Calculated properties

- amorphous HfO2 on amorphous InGaZnO4, O atom (bonded to 1 H at 1.01 Å, 2 In at 2.13 to 2.30 Å and 1 Hf at 2.49 Å; bonded to the added H; 1.1 Å into the amorphous InGaZnO4 from the interface) at Hf on Ga's site with added H (charge +2; 2.3 Å into the amorphous InGaZnO4 from the interface) in a stack: HSE06 ΔSCF (remark: atoms' shifts narrowly missed their lab check; one small model of the interface; includes a wider rearrangement of the stack) core-level O 1s binding-energy shift (relative to the same atom without the defect) 1.76 eV
- amorphous In<sub>3</sub>GaZn<sub>2</sub>O<sub>8</sub> with an amorphous HfO<sub>2</sub> overlayer, O atom (bonded to 1 H at 0.96 Å and 2 Hf at 2.15 to 2.25 Å; bonded to the added H; 1.0 Å into the amorphous HfO2 from the interface) at an O vacancy with added NH (charge +6; 0.7 Å into the amorphous In3GaZn2O8 from the interface) in a stack: PBEsol ΔSCF on HSE06 geometries (remark: atoms' shifts narrowly missed their lab check; one small model of the interface; includes a wider rearrangement of the stack; atoms move off their sites; the passivant doesn't stay bonded at the defect; a lower structure may be missing) core-level O 1s binding-energy shift (relative to the mean line inside the amorphous HfO2 without the defect) 1.97 eV, initial-state part of the O 1s shift (relative to the mean line inside the amorphous HfO2 without the defect) 1.36 eV, final-state (screening) part of the O 1s shift (relative to the mean line inside the amorphous HfO2 without the defect) 0.61 eV
- Si(110)–SiO<sub>2</sub> interface, O atom (bonded to 2 Si at 1.64 Å with an angle of 124°; 2.7 Å from the defect's centre; 3.6 Å into the amorphous SiO2 from the interface) at a Si dangling bond (backed by three O) with added OH (charge 0; 4.5 Å into the amorphous SiO2 from the interface) in a stack: r2SCAN ΔSCF on HSE06 geometries (remark: atoms' shifts narrowly missed their lab check; one small model of the interface) core-level O 1s binding-energy shift (relative to the same atom without the defect) 0.36 eV
- amorphous InGa<sub>3</sub>Zn<sub>2</sub>O<sub>8</sub> with an amorphous Al<sub>2</sub>O<sub>3</sub> overlayer, O atom (bonded to 2 Al at 1.76 to 1.86 Å and 1 Ga at 1.83 Å; 3.3 Å from the defect's centre; 0.1 Å into the amorphous Al2O3 from the interface) at an O vacancy with added NH (charge 0; 0.6 Å into the amorphous Al2O3 from the interface) in a stack: r2SCAN ΔSCF on HSE06 geometries (remark: atoms' shifts narrowly missed their lab check; one small model of the interface; includes a wider rearrangement of the stack) core-level O 1s binding-energy shift (relative to the same atom without the defect) 0.47 eV
- amorphous HfO2 on amorphous Al2O3, O atom (bonded to 2 Hf at 1.93 to 1.96 Å with an angle of 151°; 4.8 Å from the defect's centre; 4.7 Å into the amorphous HfO2 from the interface) at an O vacancy (charge 0; 0.5 Å into the amorphous HfO2 from the interface) in a stack: r2SCAN ΔSCF on HSE06 geometries (remark: atoms' shifts narrowly missed their lab check; one small model of the interface) core-level O 1s binding-energy shift (relative to the mean line inside the amorphous HfO2 without the defect) -0.35 eV
- amorphous Ga2O3, O atom (neighbours Ga at 1.84 Å (which has 4 O), Ga at 1.91 Å (4 O), Ga at 2.01 Å (3 O); 2.95 Å from the defect) at an O vacancy (charge 0; the missing O was bonded to 3 Ga; nearest metals Ga at 1.4 Å, Ga at 1.5 Å, Ga at 2.3 Å, Ga at 3.3 Å and Ga at 3.3 Å): LAK ΔSCF on r2SCAN geometries (remark: not checked against measurements; a learned potential made the glass) core-level O 1s binding-energy shift (relative to its element's mean in the defect-free film) 0.44 eV
- amorphous multicomponent oxide with In, Ga and Zn cations in a mole ratio of 1:1:2, O atom (neighbours Ga at 1.98 Å (which has 4 O), In at 2.06 Å (6 O), In at 2.09 Å (5 O); 2.55 Å from the defect) at interstitial H (charge -1; as H on metal; nearest metals Zn at 1.6 Å, Ga at 1.7 Å, Ga at 3.5 Å, In at 3.5 Å and In at 3.6 Å): HSE06 ΔSCF on r2SCAN geometries (remark: not checked against measurements; a learned potential made the glass; usually not the lowest form at this charge; without the cell's charged background, about 0.2 eV higher per unit of positive charge) core-level O 1s binding-energy shift (relative to its element's mean in the defect-free film) -0.47 eV
- non-crystalline In-Zn oxide of metal composition In:Zn = 1:2, O atom (neighbours Zn at 1.95 Å (which has 4 O), In at 2.06 Å (5 O), In at 2.13 Å (4 O); 2.65 Å from the defect) at an O vacancy holding two H (charge 0; as two H on metals; the missing O was bonded to 2 In and 2 Zn; nearest metals Zn at 1.9 Å, In at 2.4 Å, Zn at 2.6 Å, In at 2.8 Å and Zn at 3.0 Å): r2SCAN ΔSCF (remark: not checked against measurements; a learned potential made the glass) core-level O 1s binding-energy shift (relative to its element's mean in the defect-free film) -0.66 eV
- Si(100)-(2×1), with one Cl on each dimer atom, O atom (in C4H11O3P; bonded to P, and to Si of the surface) of reacted BuPO3H2 (bonded to the surface, from which Cl came loose), coverage 0.42 per nm²: HSE06 ΔSCF on r2SCAN+rVV10 geometries (remark: not checked against measurements; other products may be lower) core-level O 1s binding-energy shift (relative to O bonded to P in gaseous BuPO3H2) 1.84 eV
- non-crystalline In-Ga oxide of metal composition In:Ga = 1:5, O atom (neighbours Ga at 1.95 Å (which has 5 O), Ga at 2.01 Å (6 O), In at 2.07 Å (5 O), Ga at 2.26 Å (4 O); 2.57 Å from the defect) at interstitial H (charge -1; as H on metal; nearest metals Ga at 1.6 Å, In at 2.1 Å, Ga at 3.0 Å, Ga at 3.0 Å and Ga at 3.3 Å): HSE06 ΔSCF on r2SCAN geometries (remark: not checked against measurements; a learned potential made the glass; usually not the lowest form at this charge; without the cell's charged background, about 0.2 eV higher per unit of positive charge) core-level O 1s binding-energy shift (relative to its element's mean in the defect-free film) -0.90 eV
- Al2O3 on GaN(0001), O atom (bonded to 2 Al at 1.75 to 1.85 Å and 1 Ga at 1.96 Å; 3.9 Å from the defect's centre; 1.1 Å into the amorphous Al2O3 from the interface at the Ga face (0001) of GaN) at an N vacancy (charge +3; 1.5 Å into the GaN from the interface at the Ga face (0001) of GaN) in a stack: HSE06 ΔSCF (remark: atoms' shifts narrowly missed their lab check; one small model of the interface; the glass has partly ordered; includes a wider rearrangement of the stack; atoms move off their sites) core-level O 1s binding-energy shift (relative to the same atom without the defect) 1.87 eV
- diamond-cubic Ge (#227), Sb<sub>Ge</sub>-O<sub>i</sub> pair, at the measured lattice, charge +1, atom: O with 2 Ge at 1.79 to 1.80 Å, part of the defect: PBEsol ΔSCF on r2SCAN geometries (remark: such values missed their lab check; one k-point can split like atoms by about 0.3 eV) core-level O 1s binding-energy shift (relative to interstitial O at charge 0) 0.29 eV
- m-HfO<sub>2</sub>(010) clad between Mo(110) electrode layers, O atom (bonded to 4 Hf at 2.10 to 2.33 Å; 2.4 Å from the defect's centre; 4.1 Å into the monoclinic HfO2(010) from the electrode's outer plane) at H on O's site (1.8 Å into the monoclinic HfO2(010) from the electrode's outer plane) in a stack: r2SCAN ΔSCF (remark: atoms' shifts narrowly missed their lab check; one small model of the interface; atoms move off their sites) core-level O 1s binding-energy shift (relative to the same atom without the defect) -0.13 eV
- non-crystalline In-Ga oxide of metal composition In:Ga = 3:1, O atom (neighbours Ga at 1.85 Å (which has 4 O), In at 2.12 Å (5 O), In at 2.14 Å (7 O)), defect-free, quenched sample 5: LAK ΔSCF on r2SCAN geometries (remark: not checked against measurements; a learned potential made the glass) core-level O 1s binding-energy shift (relative to its element's mean in the defect-free film) 0.01 eV
- amorphous multicomponent oxide with In, Ga and Zn cations in a mole ratio of 1:1:4, O atom (neighbours Ga at 1.90 Å (which has 4 O), Ga at 1.93 Å (4 O), Zn at 2.04 Å (4 O), In at 2.33 Å (5 O); 3.16 Å from the defect) at an O vacancy (charge 0; the missing O was bonded to 2 In and 2 Zn; nearest metals In at 1.5 Å, Zn at 1.8 Å, Zn at 2.2 Å, Ga at 3.0 Å and In at 3.1 Å): HSE06 ΔSCF on r2SCAN geometries (remark: not checked against measurements; a learned potential made the glass) core-level O 1s binding-energy shift (relative to its element's mean in the defect-free film) 0.73 eV
- amorphous HfO<sub>2</sub> bearing 6.7 OH groups per square nanometer, O atom (bonded to S; accepting an H bond from O) of intact adsorbed SO2, coverage 0.84 per nm²: HSE06 ΔSCF on r2SCAN+rVV10 geometries (remark: not checked against measurements; one small patch, and a learned potential made the glass) core-level O 1s binding-energy shift (relative to O bonded to S in gaseous SO2) -4.24 eV